1. BaBi3 (Cmcm): r2SCAN+rVV10 electronic density of states at the Fermi level N(EF) 0.53 per eV per atom
2. YRh2P (Cmcm): DFT-r2SCAN electronic density of states at the Fermi level N(EF) 0.40 per eV per atom
3. ZnTi5N6 (C2/m): DFT-r2SCAN electronic density of states at the Fermi level N(EF) 0.36 per eV per atom
4. La2Au4Zn3Sn (P-4m2): DFT-r2SCAN electronic density of states at the Fermi level N(EF) 0.52 per eV per atom
5. BaPdScTe3 (P21/m): r2SCAN+rVV10 electronic density of states at the Fermi level N(EF) 0.31 per eV per atom
6. HfZr5Pd6 (C2/m): DFT-r2SCAN electronic density of states at the Fermi level N(EF) 0.69 per eV per atom
7. RhTe5 (Cmmm): r2SCAN+rVV10 electronic density of states at the Fermi level N(EF) 0.37 per eV per atom
8. La2MnPt4Sb3 (P-4m2): DFT-r2SCAN electronic density of states at the Fermi level N(EF) 0.42 per eV per atom